Computed values

Crystal & Symmetry & Case & Theory & Remark & Result \\
\hline
Pt₆Se₅STe₆ & #157 & - & PET-OMat-S (machine-learned potential) & doubtful: it includes the strain energy of another functional's geometry & ΔEf -0.4 eV atom⁻¹ \\
rock-salt HfN & - & neutral vacancy on the N sublattice, nitrogen-rich, 32 atoms/cell & rev-vdW-DF2 & doubtful: it includes the strain energy of another functional's geometry & formation energy 3.8 eV \\
ordered In₀.₅AlGa₀.₅O₃ & #146 & - & PW91 & - & ΔEf -2.4 eV atom⁻¹ \\
ordered InSe₀.₅S₀.₅ & #160 & two-dimensional crystal, 3 monolayers & r2SCAN+D4 & - & energy of cleavage 0.2 J m-2 \\
GaS & - & neutral vacancy on the S sublattice in a sheet, 36 atoms per supercell & HSE06@PBE & - & valence band maximum below the vacuum level 6.1 eV \\
PbSnSe₃ & #156 & two-dimensional crystal, 3 monolayers & rev-vdW-DF2 & - & mean NN distance 2.803 Å; distance between the outermost atomic planes 26.99 Å; mean layer spacing 9.895 Å \\
HgGeBrCl₅ & - & two-dimensional crystal & DFT (PBEsol) & doubtful & valence band maximum below the vacuum level 7.2 eV \\
Suzuki-type Na₆MnCl₈ & - & neutral vacancy on the Cl sublattice (6-fold site), 30 atoms per supercell & DFT (PBEsol) & doubtful & net spin magnetic moment per cell 9 μ_B \\